Computed values

## K2TlRhCl8 (space group P2/m)
r2SCAN+rVV10 results
mean electron mass: 2.50 m_e

## ZnAlF5·2H2O (space group Imma)
r2SCAN results
mean electron mass: 0.54 m_e

## triclinic C<sub>11</sub>H<sub>6</sub>AgNO<sub>4</sub> (space group P-1, triclinic)
r2SCAN+rVV10 results
mean electron mass: 8.40 m_e

## AuAlS2 (space group Ibam)
r2SCAN+rVV10 results
mean electron mass: 0.40 m_e

## fluckite (CaMn(HAsO<sub>4</sub>)<sub>2</sub>·2H<sub>2</sub>O)
r2SCAN+U+rVV10 results
mean electron mass: 0.50 m_e

## Sc2S3-type Lu<sub>2</sub>Se<sub>3</sub>
r2SCAN+rVV10 results
mean electron mass: 0.36 m_e

## monoclinic C<sub>10</sub>H<sub>10</sub>Cl<sub>2</sub>O<sub>3</sub> (space group P2<sub>1</sub>, monoclinic)
r2SCAN+rVV10 results
mean electron mass: 3.60 m_e

## cubic Sc<sub>2</sub>CaO<sub>4</sub> (space group Fd-3m, cubic)
r2SCAN results
mean electron mass: 0.93 m_e

## monoclinic BaO<sub>4</sub> (space group C2, monoclinic)
r2SCAN results
mean electron mass: 20.00 m_e

## monoclinic InBaRbP<sub>2</sub> (space group C2/m, monoclinic)
r2SCAN+rVV10 results
mean electron mass: 0.24 m_e

## BiCrO4 (space group Cmmm)
r2SCAN+U results
mean electron mass: 0.56 m_e

## hexagonal BaI<sub>2</sub> (space group P-62m, hexagonal)
r2SCAN+rVV10 results
mean electron mass: 0.55 m_e